At the r2SCAN+rVV10 level, Fe_6 on clean TiN(100) (best structure from the search, no reaction with the substrate) (remark: this method missed its lab check) shows a per-atom dissociation energy of the supported cluster into isolated adatoms of 0.91 eV, a single-atom removal energy, referenced to an isolated adatom on the surface of 0.96 eV, a ΔE per atom relative to bulk metal of 1.38 eV, a cohesive energy per atom of the adsorbed cluster, including its bonding to the surface, vs. free atoms (positive = bound) of 3.50 eV, a fragmentation energy into adsorbed clusters of 4 and 2 atoms of 1.68 eV and a fragmentation energy into adsorbed clusters of 3 and 3 atoms of 2.59 eV.

According to r2SCAN with semicore states, an O atom (bonded to 3 Ga at 1.85 to 2.25 Å) in amorphous Ga2O3 (defect-free, quenched sample 1) (remark: such values missed their lab check; a learned potential made the glass) has a ¹⁷O QCC (C_Q) of 5.03 MHz.